Calculated properties

formula  symmetry  theory  resistivity at 300 K [μΩ cm]
ScZrIn$_6$  P4/mmm  r2SCAN  18.4